First-principles data

HfVN<sub>2</sub> (hafnium vanadium nitride) [P4/mmm, no. 123] by DFT (LDA) (remark: doubtful: it includes the strain energy of another functional's geometry) -> energy of mixing from HfN and VN in the Fm-3m structure 88.89 meV/atom